DFT results

## product-side complex on the gas-phase silylation pathway from Co(CH₂CHCH₂)(CO)₃ + SiHCl₃ to Co(SiCl₃)(CO)₃ + CH₃CHCH₂, S = 0
ωB97X-D3(BJ) results
d(H–C) for the bond formed by the reaction: 1.10 Å
MBO(H–C) for the bond formed during the reaction: 0.96